{"compound": "ordered NbMoSe3Te0.5S0.5", "space_group": "#156", "method": "PBE+D3(BJ)", "remark": "doubtful: the cell and its end members may not have kept one structure", "energy of mixing from NbMoSe3Te and NbMoSe3S in the P3m1 structure [meV/atom]": 2.412}